Calculated properties

* C$_5$FeO$_5$ [C2/c, No. 15], under 6 GPa: r2SCAN+rVV10 (remark: doubtful) harmonic average of the effective mass of holes over crystal directions 5.357 mₑ
* In$_7$GaSe$_4$S$_4$ [P3m1, No. 156], under 0.5 GPa: rev-vdW-DF2 cell volume per atom 27.2 Å³/atom
* YPdHg [P$\bar{6}$2m, No. 189]: PET-MAD-S 1.6 (machine-learned potential) cell volume per atom 21.4 Å³/atom
* Ba$_2$SrCl$_6$ [P$\bar{6}$2m, No. 189]: DFT (r2SCAN) B$_0$ 39 GPa